{"compound": "an O vacancy with added 2 H near the interface of HfSiO4 on Si(001)", "system": "0.4 Å into the amorphous HfSiO4 from interface 1, the upper (001) face of Si against HfSiO4", "method": "hybrid DFT (HSE06)", "remark": "one site in one model; a lower structure may be missing; its depth differs with its charge; not checked against measurements", "binding energy against dissociation into 2 free H atoms (positive = bound), with charge +2 conserved [eV]": 5.53}
{"compound": "V_Al with 2 added H near the a-Al₂O₃/a-InGaZnO₄ interface", "system": "1.8 Å into the amorphous Al2O3 from interface 1", "method": "DFT (r2SCAN)", "remark": "one site in one model; not checked against measurements", "binding energy against dissociation into 2 free H atoms (positive = bound), with charge -1 conserved [eV]": 10.49, "total binding energy with respect to 2 isolated H atoms (positive = stable), Fermi level at the a-InGaZnO₄ valence band edge [eV]": 10.39}
{"compound": "O vacancy decorated with 2 H atoms in the interfacial region of amorphous HfO₂ on monolayer WS₂", "system": "1.1 Å into the amorphous HfO2 from interface 1", "method": "HISS", "remark": "one site in one model; the defect moves or rebonds away from this site; a lower structure may be missing; not checked against measurements", "binding energy against dissociation into 2 free H atoms (positive = bound), with charge +2 conserved [eV]": 4.49, "binding energy (positive if bound) relative to 2 free H atoms (Fermi level at the CBM of monolayer WS2) [eV]": 4.49}